Calculated properties

r2SCAN+rVV10 run on Ba4SbS2 (space group Cmcm) finished: unscreened plasma frequency = 0.35 eV, Fermi velocity vF (rms) = 1.64 ×10⁵ m/s, product of resistivity and mean free path = 805 ×10⁻¹⁶ Ω m², ωp,min = 0.31 eV, largest principal value of ωp = 0.42 eV, ρλ product along the best axis = 688 ×10⁻¹⁶ Ω m²
r2SCAN run on LaCu4Ge2 (space group Cmmm) finished: unscreened plasma frequency = 5.62 eV, Fermi velocity vF (rms) = 8.31 ×10⁵ m/s, product of resistivity and mean free path = 13.3 ×10⁻¹⁶ Ω m², ωp,min = 5.17 eV, largest principal value of ωp = 6.25 eV, ρλ product along the best axis = 11.9 ×10⁻¹⁶ Ω m²
r2SCAN run on CaCu6Ga2 (space group P4/mmm) finished: unscreened plasma frequency = 6.05 eV, Fermi velocity vF (rms) = 7.80 ×10⁵ m/s, product of resistivity and mean free path = 10.8 ×10⁻¹⁶ Ω m², ωp,min = 5.21 eV, largest principal value of ωp = 6.43 eV, ρλ product along the best axis = 9.46 ×10⁻¹⁶ Ω m²
r2SCAN run on TiPdAu4 (space group P21/m) finished: unscreened plasma frequency = 2.89 eV, Fermi velocity vF (rms) = 3.30 ×10⁵ m/s, product of resistivity and mean free path = 20.3 ×10⁻¹⁶ Ω m², ωp,min = 2.36 eV, largest principal value of ωp = 3.44 eV, ρλ product along the best axis = 14.0 ×10⁻¹⁶ Ω m²
r2SCAN run on Y2Sc2Si2O (space group I4/mmm) finished: unscreened plasma frequency = 2.49 eV, Fermi velocity vF (rms) = 3.59 ×10⁵ m/s, product of resistivity and mean free path = 29.8 ×10⁻¹⁶ Ω m², ωp,min = 2.23 eV, largest principal value of ωp = 2.61 eV, ρλ product along the best axis = 27.4 ×10⁻¹⁶ Ω m²
r2SCAN run on ScZr5Ni6 (space group Immm) finished: unscreened plasma frequency = 3.33 eV, Fermi velocity vF (rms) = 2.85 ×10⁵ m/s, product of resistivity and mean free path = 13.9 ×10⁻¹⁶ Ω m², ωp,min = 2.88 eV, largest principal value of ωp = 3.82 eV, ρλ product along the best axis = 10.8 ×10⁻¹⁶ Ω m²
r2SCAN run on LiNiPa2S5 (space group Cmc21) finished: unscreened plasma frequency = 1.10 eV, Fermi velocity vF (rms) = 1.35 ×10⁵ m/s, product of resistivity and mean free path = 64.8 ×10⁻¹⁶ Ω m², ωp,min = 0.72 eV, largest principal value of ωp = 1.41 eV, ρλ product along the best axis = 38.7 ×10⁻¹⁶ Ω m²
r2SCAN run on Li2Ac3Tl4 (space group C2/m) finished: unscreened plasma frequency = 2.44 eV, Fermi velocity vF (rms) = 3.95 ×10⁵ m/s, product of resistivity and mean free path = 35.8 ×10⁻¹⁶ Ω m², ωp,min = 2.21 eV, largest principal value of ωp = 2.75 eV, ρλ product along the best axis = 29.5 ×10⁻¹⁶ Ω m²